First-principles data

ordered Co₂Si₀.₇₅Ge₀.₂₅ (space group Pm, #6) was studied in HSE06 (remark: doubtful: it includes the strain energy of another functional's geometry), where its energy of mixing from Co2Si and Co2Ge in the Pnma structure equals 2.218 meV/atom.